Within r2SCAN, an In atom (bonded to 6 O; 3.33 Å from the defect) at interstitial H (charge -1; as H on metal; nearest metals Ga at 1.6 Å, In at 1.9 Å, Ga at 2.9 Å, In at 3.3 Å and Ga at 3.4 Å) in amorphous phase of In-Ga-Zn-O with 2:3:1 cation stoichiometry (remark: not checked against measurements; a learned potential made the glass; usually not the lowest form at this charge; includes a lasting rearrangement of the glass; without the cell's charged background, about 0.2 eV higher per unit of positive charge; with the core hole its sign may differ) is found to have an In 1s binding energy shift in the initial-state approximation, relative to the In mean in the pristine film of -0.48 eV and an initial-state In 1s core-level binding energy shift relative to the same atom in the defect-free structure of 0.05 eV. Within r2SCAN, an In atom (bonded to 6 O; 2.95 Å from the defect) at interstitial H (charge +1; as a hydroxyl; nearest metals Ga at 2.3 Å, In at 2.4 Å, In at 2.6 Å, Ga at 2.7 Å and In at 2.9 Å) in non-crystalline In-Ga oxide of metal composition In:Ga = 1:2 (remark: not checked against measurements; a learned potential made the glass; without the cell's charged background, about 0.2 eV higher per unit of positive charge; with the core hole its sign may differ) is found to have an In 1s binding energy shift in the initial-state approximation, relative to the In mean in the pristine film of 0.12 eV and an initial-state In 1s core-level binding energy shift relative to the same atom in the defect-free structure of -0.14 eV. Within r2SCAN, an In atom (neighbours O at 2.07, 2.08 and 2.09 Å; H at 1.71 Å; nearest metal Zn at 3.05 Å; 1.71 Å from the defect) at an O vacancy holding one H (charge -1; as H on metal; the missing O was bonded to 3 In and 1 Ga; nearest metals Ga at 1.6 Å, In at 1.8 Å, In at 2.3 Å, In at 2.7 Å and In at 3.4 Å) in amorphous phase of In-Ga-Zn-O with 3:1:1 cation stoichiometry (remark: not checked against measurements; a learned potential made the glass; metals trap two of the electrons, and in HSE06 such forms are almost never as stable as charge +1; without the cell's charged background, about 0.2 eV higher per unit of positive charge; with the core hole its sign may differ) is found to have an In 1s binding energy shift in the initial-state approximation, relative to the In mean in the pristine film of 0.09 eV and an initial-state In 1s core-level binding energy shift relative to the same atom in the defect-free structure of -0.42 eV. An In atom (bonded to 6 O; 3.90 Å from the defect) at interstitial H (charge -1; as H on metal; nearest metals Zn at 1.6 Å, In at 1.9 Å, Zn at 2.1 Å, Zn at 2.6 Å and Zn at 3.2 Å) in non-crystalline In-Zn oxide of metal composition In:Zn = 1:2 was studied in r2SCAN (remark: not checked against measurements; a learned potential made the glass; usually not the lowest form at this charge; without the cell's charged background, about 0.2 eV higher per unit of positive charge; with the core hole its sign may differ), where its In 1s binding energy shift in the initial-state approximation, relative to the In mean in the pristine film equals -0.10 eV and its initial-state In 1s core-level binding energy shift relative to the same atom in the defect-free structure equals -0.07 eV. An In atom (bonded to 6 O; 2.86 Å from the defect) at interstitial H (charge -1; as a hydroxyl; nearest metals In at 2.5 Å, In at 2.5 Å, In at 2.6 Å, In at 2.9 Å and In at 2.9 Å) in non-crystalline In-Zn oxide of metal composition In:Zn = 5:1 was studied in r2SCAN (remark: not checked against measurements; a learned potential made the glass; the structure isn't a minimum in HSE06; it may ionize in a larger cell; metals trap two of the electrons, and in HSE06 such forms are almost never as stable as charge +1; includes a lasting rearrangement of the glass; without the cell's charged background, about 0.2 eV higher per unit of positive charge; with the core hole its sign may differ), where its In 1s binding energy shift in the initial-state approximation, relative to the In mean in the pristine film equals -0.24 eV and its initial-state In 1s core-level binding energy shift relative to the same atom in the defect-free structure equals -0.14 eV. An In atom (bonded to 7 O; to 6 O without the defect; 3.76 Å from the defect) at an O vacancy (charge 0; the missing O was bonded to 2 In and 2 Ga; nearest metals Ga at 1.5 Å, Ga at 1.7 Å, In at 2.5 Å, In at 2.7 Å and In at 3.6 Å) in non-crystalline In-Ga oxide of metal composition In:Ga = 3:1 was studied in r2SCAN (remark: not checked against measurements; a learned potential made the glass; with the core hole its sign may differ), where its In 1s binding energy shift in the initial-state approximation, relative to the In mean in the pristine film equals 0.35 eV and its initial-state In 1s core-level binding energy shift relative to the same atom in the defect-free structure equals 0.03 eV. Within r2SCAN, an In atom (with a share of the trapped electrons; neighbours O at 2.13, 2.19 and 2.21 Å; nearest metal Ga at 2.80 Å; 4.32 Å from the defect) at interstitial H (charge -1; as a hydroxyl; nearest metals Ga at 2.3 Å, Zn at 2.6 Å, Ga at 2.6 Å, In at 2.8 Å and Zn at 2.9 Å) in amorphous phase of In-Ga-Zn-O with 1:4:1 cation stoichiometry (remark: not checked against measurements; a learned potential made the glass; metals trap two of the electrons, and in HSE06 such forms are almost never as stable as charge +1; includes a lasting rearrangement of the glass; without the cell's charged background, about 0.2 eV higher per unit of positive charge; with the core hole its sign may differ) is found to have an In 1s binding energy shift in the initial-state approximation, relative to the In mean in the pristine film of 0.03 eV and an initial-state In 1s core-level binding energy shift relative to the same atom in the defect-free structure of -0.56 eV. Within r2SCAN, an In atom (with a share of the trapped electrons; neighbours O at 2.10, 2.13, 2.26 and 2.47 Å; nearest metal In at 2.75 Å; 2.95 Å from the defect) at interstitial H (charge -1; as a hydroxyl; nearest metals Zn at 2.3 Å, Zn at 2.4 Å, In at 3.0 Å, Ga at 3.0 Å and In at 3.0 Å) in InGaZnO4 quenched into the amorphous state at 270 K ps⁻¹ (remark: not checked against measurements; a learned potential made the glass; metals trap two of the electrons, and in HSE06 such forms are almost never as stable as charge +1; without the cell's charged background, about 0.2 eV higher per unit of positive charge; with the core hole its sign may differ) is found to have an In 1s binding energy shift in the initial-state approximation, relative to the In mean in the pristine film of 0.12 eV and an initial-state In 1s core-level binding energy shift relative to the same atom in the defect-free structure of 0.01 eV. Within r2SCAN, an In atom (bonded to 6 O; 3.87 Å from the defect) at an O vacancy holding one H (charge +1; as H on metal; the missing O was bonded to 1 In and 2 Ga; nearest metals In at 1.6 Å, Ga at 1.9 Å, Ga at 3.2 Å, In at 3.2 Å and Ga at 3.3 Å) in non-crystalline In-Ga oxide of metal composition In:Ga = 2:1 (remark: not checked against measurements; a learned potential made the glass; includes a lasting rearrangement of the glass; without the cell's charged background, about 0.2 eV higher per unit of positive charge; with the core hole its sign may differ) is found to have an In 1s binding energy shift in the initial-state approximation, relative to the In mean in the pristine film of -0.27 eV and an initial-state In 1s core-level binding energy shift relative to the same atom in the defect-free structure of -0.18 eV. An In atom (with a share of the trapped electrons; neighbours O at 2.10, 2.16 and 2.24 Å; nearest metal Ga at 2.64 Å; 1.35 Å from the defect) at an O vacancy (charge 0; the missing O was bonded to 1 In and 2 Ga; nearest metals In at 1.4 Å, Ga at 1.5 Å, Ga at 2.5 Å, In at 3.4 Å and Ga at 3.6 Å) in non-crystalline In-Ga oxide of metal composition In:Ga = 1:5 was studied in r2SCAN (remark: not checked against measurements; a learned potential made the glass; with the core hole its sign may differ), where its In 1s binding energy shift in the initial-state approximation, relative to the In mean in the pristine film equals 0.48 eV and its initial-state In 1s core-level binding energy shift relative to the same atom in the defect-free structure equals 0.45 eV. An In atom (bonded to 5 O; 3.31 Å from the defect) at an O vacancy holding one H (charge -1; as H on metal; the missing O was bonded to 2 Ga and 1 Zn; nearest metals Ga at 1.6 Å, Zn at 1.7 Å, Ga at 1.9 Å, Ga at 2.9 Å and Zn at 3.4 Å) in amorphous phase of In-Ga-Zn-O with 1:3:2 cation stoichiometry was studied in r2SCAN (remark: not checked against measurements; a learned potential made the glass; it may ionize in a larger cell; metals trap two of the electrons, and in HSE06 such forms are almost never as stable as charge +1; without the cell's charged background, about 0.2 eV higher per unit of positive charge; with the core hole its sign may differ), where its In 1s binding energy shift in the initial-state approximation, relative to the In mean in the pristine film equals -0.19 eV and its initial-state In 1s core-level binding energy shift relative to the same atom in the defect-free structure equals -0.17 eV. An In atom (bonded to 6 O; 2.49 Å from the defect) at interstitial H (charge +1; as a hydroxyl; nearest metals In at 2.5 Å, In at 2.6 Å, Zn at 2.6 Å, In at 2.7 Å and Zn at 2.7 Å) in amorphous In-Ga-Zn oxide (In:Ga:Zn = 5:1:3) was studied in r2SCAN (remark: not checked against measurements; a learned potential made the glass; without the cell's charged background, about 0.2 eV higher per unit of positive charge; with the core hole its sign may differ), where its In 1s binding energy shift in the initial-state approximation, relative to the In mean in the pristine film equals -0.05 eV and its initial-state In 1s core-level binding energy shift relative to the same atom in the defect-free structure equals -0.08 eV. Within r2SCAN, an In atom (bonded to 5 O; 2.98 Å from the defect) at interstitial H (charge +1; as a hydroxyl; nearest metals Zn at 2.4 Å, Zn at 2.4 Å, In at 2.6 Å, Ga at 2.7 Å and In at 2.9 Å) in amorphous In-Ga-Zn oxide (In:Ga:Zn = 5:1:6) (remark: not checked against measurements; a learned potential made the glass; without the cell's charged background, about 0.2 eV higher per unit of positive charge; with the core hole its sign may differ) is found to have an In 1s binding energy shift in the initial-state approximation, relative to the In mean in the pristine film of 0.16 eV and an initial-state In 1s core-level binding energy shift relative to the same atom in the defect-free structure of -0.04 eV. Within r2SCAN, an In atom (neighbours O at 2.03, 2.14, 2.17, 2.21 and 2.61 Å; H at 1.85 Å; nearest metal In at 3.20 Å; 1.85 Å from the defect) at an O vacancy holding two H (charge 0; as two H on metals; the missing O was bonded to 3 Ga; nearest metals Ga at 1.6 Å, Ga at 2.1 Å, Ga at 2.4 Å, In at 3.3 Å and Ga at 3.4 Å) in non-crystalline In-Ga oxide of metal composition In:Ga = 1:1 (remark: not checked against measurements; a learned potential made the glass; includes a lasting rearrangement of the glass; with the core hole its sign may differ) is found to have an In 1s binding energy shift in the initial-state approximation, relative to the In mean in the pristine film of -0.17 eV and an initial-state In 1s core-level binding energy shift relative to the same atom in the defect-free structure of -0.32 eV. Within r2SCAN, an In atom (bonded to 6 O; 3.67 Å from the defect) at interstitial H (charge -1; as H on metal; nearest metals In at 1.7 Å, In at 2.2 Å, In at 2.6 Å, In at 2.8 Å and In at 2.9 Å) in In2O3 with an amorphous structure (remark: not checked against measurements; a learned potential made the glass; usually not the lowest form at this charge; without the cell's charged background, about 0.2 eV higher per unit of positive charge; with the core hole its sign may differ) is found to have an In 1s binding energy shift in the initial-state approximation, relative to the In mean in the pristine film of -0.71 eV and an initial-state In 1s core-level binding energy shift relative to the same atom in the defect-free structure of 0.00 eV. An In atom (bonded to 5 O; 3.75 Å from the defect) at an O vacancy with one H 2.3 Å away (charge -1; as H on metal; the missing O was bonded to 2 In and 1 Zn; the metals nearest to the vacant site are In at 1.6 Å, In at 1.8 Å, Zn at 2.3 Å, Zn at 2.8 Å and Zn at 3.3 Å) in amorphous phase of In-Ga-Zn-O with 2:1:2 cation stoichiometry was studied in r2SCAN (remark: not checked against measurements; a learned potential made the glass; metals trap two of the electrons, and in HSE06 such forms are almost never as stable as charge +1; without the cell's charged background, about 0.2 eV higher per unit of positive charge; with the core hole its sign may differ), where its In 1s binding energy shift in the initial-state approximation, relative to the In mean in the pristine film equals 0.10 eV and its initial-state In 1s core-level binding energy shift relative to the same atom in the defect-free structure equals -0.05 eV. An In atom (bonded to 6 O; 3.83 Å from the defect) at an O vacancy holding one H (charge +1; as H on metal; the missing O was bonded to 1 In, 1 Ga and 1 Zn; nearest metals Ga at 1.8 Å, Zn at 2.0 Å, In at 2.2 Å, In at 3.3 Å and In at 3.7 Å) in amorphous In-Ga-Zn oxide (In:Ga:Zn = 10:1:1) was studied in r2SCAN (remark: not checked against measurements; a learned potential made the glass; the structure isn't a minimum in HSE06; without the cell's charged background, about 0.2 eV higher per unit of positive charge; with the core hole its sign may differ), where its In 1s binding energy shift in the initial-state approximation, relative to the In mean in the pristine film equals -0.10 eV and its initial-state In 1s core-level binding energy shift relative to the same atom in the defect-free structure equals 0.06 eV. An In atom (bonded to 6 O; 3.50 Å from the defect) at an O vacancy holding one H (charge -1; as H on metal; the missing O was bonded to 2 In and 2 Zn; nearest metals Zn at 1.5 Å, In at 1.7 Å, Zn at 2.1 Å, In at 2.5 Å and In at 3.5 Å) in amorphous phase of In-Ga-Zn-O with 2:1:3 cation stoichiometry was studied in r2SCAN (remark: not checked against measurements; a learned potential made the glass; it may ionize in a larger cell; metals trap two of the electrons, and in HSE06 such forms are almost never as stable as charge +1; without the cell's charged background, about 0.2 eV higher per unit of positive charge; with the core hole its sign may differ), where its In 1s binding energy shift in the initial-state approximation, relative to the In mean in the pristine film equals -0.29 eV and its initial-state In 1s core-level binding energy shift relative to the same atom in the defect-free structure equals -0.08 eV. Within r2SCAN, an In atom (bonded to 5 O and 1 H; to 5 O without the defect; 2.21 Å from the defect) at an O vacancy holding one H (charge +1; as H on metal; the missing O was bonded to 1 In and 2 Zn; nearest metals Zn at 1.7 Å, Zn at 1.9 Å, In at 2.2 Å, Zn at 3.3 Å and Zn at 3.5 Å) in non-crystalline In-Zn oxide of metal composition In:Zn = 1:1 (remark: not checked against measurements; a learned potential made the glass; without the cell's charged background, about 0.2 eV higher per unit of positive charge; with the core hole its sign may differ) is found to have an In 1s binding energy shift in the initial-state approximation, relative to the In mean in the pristine film of 0.66 eV and an initial-state In 1s core-level binding energy shift relative to the same atom in the defect-free structure of 0.68 eV. An In atom (bonded to 5 O; 3.97 Å from the defect) at two interstitial H from a split H2 (charge 0; as one H on metal and a hydroxyl; the metals nearest to either H are Zn at 1.6 Å, Zn at 1.7 Å, In at 2.6 Å, Zn at 2.6 Å and In at 2.6 Å) in amorphous In-Zn oxide (In:Zn = 2:1) was studied in r2SCAN (remark: not checked against measurements; a learned potential made the glass; with the core hole its sign may differ), where its In 1s binding energy shift in the initial-state approximation, relative to the In mean in the pristine film equals 0.38 eV and its initial-state In 1s core-level binding energy shift relative to the same atom in the defect-free structure equals -0.07 eV. An In atom (bonded to 6 O; 2.71 Å from the defect) at an O vacancy holding two H (charge +2; as one H on metal and a hydroxyl; the missing O was bonded to 3 In and 1 Zn; nearest metals In at 2.1 Å, In at 2.3 Å, Zn at 2.3 Å, In at 2.6 Å and Ga at 3.3 Å) in amorphous In-Ga-Zn oxide (In:Ga:Zn = 4:1:1) was studied in r2SCAN (remark: not checked against measurements; a learned potential made the glass; without the cell's charged background, about 0.2 eV higher per unit of positive charge; with the core hole its sign may differ), where its In 1s binding energy shift in the initial-state approximation, relative to the In mean in the pristine film equals -0.18 eV and its initial-state In 1s core-level binding energy shift relative to the same atom in the defect-free structure equals 0.41 eV. Within r2SCAN, an In atom (bonded to 5 O; to 6 O without the defect; 2.45 Å from the defect) at an O vacancy holding one H (charge -1; as H on metal; the missing O was bonded to 1 In and 3 Zn; nearest metals Zn at 1.7 Å, Zn at 1.9 Å, Zn at 2.0 Å, In at 2.4 Å and Zn at 3.6 Å) in amorphous phase of In-Ga-Zn-O with 1:1:4 cation stoichiometry (remark: not checked against measurements; a learned potential made the glass; it may ionize in a larger cell; metals trap two of the electrons, and in HSE06 such forms are almost never as stable as charge +1; includes a lasting rearrangement of the glass; without the cell's charged background, about 0.2 eV higher per unit of positive charge; with the core hole its sign may differ) is found to have an In 1s binding energy shift in the initial-state approximation, relative to the In mean in the pristine film of -0.16 eV and an initial-state In 1s core-level binding energy shift relative to the same atom in the defect-free structure of 0.50 eV. An In atom (bonded to 5 O; 3.42 Å from the defect) at an O vacancy (charge +2; the missing O was bonded to 1 In and 2 Ga; nearest metals Ga at 1.7 Å, In at 2.4 Å, Ga at 2.9 Å, Ga at 3.0 Å and In at 3.4 Å) in amorphous In-Ga-Zn oxide (In:Ga:Zn = 3:2:1) was studied in r2SCAN (remark: not checked against measurements; a learned potential made the glass; includes a lasting rearrangement of the glass; without the cell's charged background, about 0.2 eV higher per unit of positive charge; with the core hole its sign may differ), where its In 1s binding energy shift in the initial-state approximation, relative to the In mean in the pristine film equals 0.02 eV and its initial-state In 1s core-level binding energy shift relative to the same atom in the defect-free structure equals 0.05 eV. Within r2SCAN, an In atom (bonded to 6 O; 3.59 Å from the defect) at interstitial H (charge -1; as a hydroxyl; nearest metals Zn at 2.4 Å, Zn at 2.4 Å, Zn at 2.5 Å, Zn at 2.8 Å and In at 2.9 Å) in amorphous phase of In-Ga-Zn-O with 1:1:2 cation stoichiometry (remark: not checked against measurements; a learned potential made the glass; it may ionize in a larger cell; metals trap two of the electrons, and in HSE06 such forms are almost never as stable as charge +1; includes a lasting rearrangement of the glass; without the cell's charged background, about 0.2 eV higher per unit of positive charge; with the core hole its sign may differ) is found to have an In 1s binding energy shift in the initial-state approximation, relative to the In mean in the pristine film of -0.15 eV and an initial-state In 1s core-level binding energy shift relative to the same atom in the defect-free structure of -0.02 eV. Within r2SCAN, an In atom (bonded to 5 O; 3.79 Å from the defect) at an O vacancy holding one H (charge -1; as H on metal; the missing O was bonded to 2 In and 1 Ga; nearest metals In at 1.8 Å, In at 1.8 Å, Ga at 2.1 Å, In at 3.1 Å and Ga at 3.2 Å) in amorphous In-Ga-Zn oxide (In:Ga:Zn = 4:2:3) (remark: not checked against measurements; a learned potential made the glass; it may ionize in a larger cell; metals trap two of the electrons, and in HSE06 such forms are almost never as stable as charge +1; without the cell's charged background, about 0.2 eV higher per unit of positive charge; with the core hole its sign may differ) is found to have an In 1s binding energy shift in the initial-state approximation, relative to the In mean in the pristine film of 0.29 eV and an initial-state In 1s core-level binding energy shift relative to the same atom in the defect-free structure of -0.01 eV.